Compound; Space group; Case; Theory; Density of states within about 0.4 eV of the Fermi level [states/eV per atom]
AlIrSrBa; Cm; -; optB86b-vdW; 0.829
Cu3TiS4; I-42m; neutral Ti vacancy, 32-atom cell; r2SCAN; 0.709